DFT results

[HSE06 ΔSCF on r²SCAN+rVV10 geometries] amorphous HfO2 surface at a coverage of 6.7 OH per nm², surface O atom (bonded to H and 2 Hf; donating an H bond to O; 2.6 Å below the surface's top heavy atom) (remark: its lab check passed, but had no case like this; one small patch, and a learned potential made the glass): O 1s core ionization energy (vacuum-level reference, calibrated using one measured peak) = 535.37 eV, O 1s relative binding energy (substrate line set to zero) = 1.02 eV
[PBEsol ΔSCF on r²SCAN+rVV10 geometries] (101)-oriented α-cristobalite SiO2 with a single-silanol surface concentration of 4.9 × 10¹⁴ cm⁻², surface O atom (bonded to H and Si, and to Al of the adsorbate; level with the adsorbate-free surface's top heavy atom) beside the adsorbed product of the step O-AlCl2* + NH3 → O-AlCl(NH2)* + HCl (earlier: AlCl3 monomer binds at O-H and loses Cl as HCl), adsorption density 0.61 nm⁻² (remark: its lab check passed, but had no case like this; the product may have lower forms): oxygen 1s ionisation energy referred to the adsorbate-free surface's vacuum level after calibration against a single measured line = 540.32 eV, O 1s relative binding energy (substrate line set to zero) = 2.38 eV
[PBEsol ΔSCF on r²SCAN+rVV10 geometries] bare Co(0001), O atom (in OH; bonded to H, and to 3 Co of the surface) of reacted MeSO3H (split into CH3O2S (on Co) and OH (on Co)), coverage 1.19 per nm² (remark: its lab check passed, but had no case like this; other products may be lower): O 1s BE (vs. EF, one-point calibration to experiment) = 531.75 eV
[HSE06 ΔSCF on r²SCAN+rVV10 geometries] bare α-Al2O3(0001), O atom (in C2F3O2; bonded to C, and to Al of the surface) of reacted CF3COOH (split into C2F3O2 (on Al) and H (on O)), coverage 0.73 per nm² (remark: its lab check passed, but had no case like this; other products may be lower): oxygen 1s ionisation energy referred to the adsorbate-free surface's vacuum level after calibration against a single measured line = 537.68 eV, O 1s relative binding energy (substrate line set to zero) = 2.44 eV
[PBEsol ΔSCF on r²SCAN+rVV10 geometries] Ru(0001) with a quarter monolayer of atomic oxygen adsorbed at hcp hollows in a (2×2) arrangement, O atom (in Cl3MoO; bonded to Mo) of reacted MoOCl4 (split into Cl3MoO (on O and Ru) and Cl (on Ru)), adsorption density 0.99 nm⁻² (remark: its lab check passed, but had no case like this; other products may be lower): O 1s BE (vs. EF, one-point calibration to experiment) = 530.28 eV
[PBEsol ΔSCF on r²SCAN+rVV10 geometries] Si3N4 (amorphous, 4.3 NH2 + 4.3 NH per nm²), O atom (bonded to O, and to N of the surface) of intact adsorbed O3, adsorption density 0.86 nm⁻² (remark: its lab check passed, but had no case like this; one small patch, and a learned potential made the glass; the surface is metastable, as it has a lower form; at best metastable, as a reacted form is lower; less sure, as electrons probably drifted into a level that the hole pulls down): oxygen 1s ionisation energy referred to the adsorbate-free surface's vacuum level after calibration against a single measured line = 537.37 eV
[PBEsol ΔSCF on r²SCAN+rVV10 geometries] pristine am-InGaZnO4 surface, O atom (bonded to C; one of 5 alike) of intact adsorbed W(CO)6, adsorption density 0.86 nm⁻² (remark: its lab check passed, but had no case like this; one small patch, and a learned potential made the glass; a bond of the surface opens): oxygen 1s ionisation energy referred to the adsorbate-free surface's vacuum level after calibration against a single measured line = 539.07 eV, O 1s relative binding energy (substrate line set to zero) = 2.98 eV
[HSE06 ΔSCF on r²SCAN+rVV10 geometries] hydroxylated tetragonal SrTiO3(001), SrO-ended, with 3.3 OH that bridge two Sr and 3.3 lattice OH per nm², surface O atom (bonded to H and 2 Sr; accepting an H bond from O; level with the surface's top heavy atom; one of 4 alike) (remark: its lab check passed, but had no case like this; the real surface's full reconstruction is left out; the surface is metastable, as it has a lower form): O 1s core ionization energy (vacuum-level reference, calibrated using one measured peak) = 534.47 eV, O 1s relative binding energy (substrate line set to zero) = 1.97 eV
[r²SCAN ΔSCF on r²SCAN+rVV10 geometries] (0001) face of hexagonal-phase La2O3 after hydroxylation, with OH at an areal density of 10.0 nm⁻², surface O atom (bonded to H and 2 La, and to Hf of the adsorbate; donating an H bond to O; 0.1 Å above the adsorbate-free surface's top heavy atom; one of 2 alike) beside the adsorbed product of the step O-H* + HfCl4 → O-HfCl3* + HCl, adsorption density 0.83 nm⁻² (remark: its lab check passed, but had no case like this; one of several forms of this termination; the surface is metastable, as it has a lower form; the product may have lower forms; a little less sure, as it converged slowly): oxygen 1s ionisation energy referred to the adsorbate-free surface's vacuum level after calibration against a single measured line = 534.76 eV
[RPBE ΔSCF on r²SCAN+rVV10 geometries] pristine Cu(111), O atom (bonded to 3 Cu of the surface) of reacted O3 (split into O2 (on Cu) and O (on Cu)), adsorption density 1.14 nm⁻² (remark: other products may be lower): O 1s BE (vs. EF, one-point calibration to experiment) = 528.80 eV
[r²SCAN ΔSCF on r²SCAN+rVV10 geometries] clean (010) face of orthorhombic NiSi (Pnma, shortest axis b), O atom (in C2F3O; bonded to C, and to Si of the surface) of reacted CF3COOH (split into OH (on Si) and C2F3O (on Ni and Si)), adsorption density 0.89 nm⁻² (remark: its lab check passed, but had no case like this; the thin slab distorts; the surface is metastable, as it has a lower form; other products may be lower): O 1s BE (vs. EF, one-point calibration to experiment) = 531.30 eV
[r²SCAN ΔSCF on r²SCAN+rVV10 geometries] hydroxylated wurtzite ZnO(0001) surface with 5.6 OH per nm² in bridge sites, surface O atom (bonded to 3 Zn, and to Ga of the adsorbate; level with the adsorbate-free surface's top heavy atom) beside the adsorbed product of the step O-H* + GaMe3 → O-GaMe2* + CH4, adsorption density 0.92 nm⁻² (remark: its lab check passed, but had no case like this; the slab has an unscreened polarization field; the slab's own field lowers the top's lines by roughly 0.2 eV against the substrate's; the product may have lower forms): oxygen 1s ionisation energy referred to the adsorbate-free surface's vacuum level after calibration against a single measured line = 532.56 eV, O 1s relative binding energy (substrate line set to zero) = -0.72 eV, initial-state contribution to the O 1s core-level shift relative to the substrate peak = -0.75 eV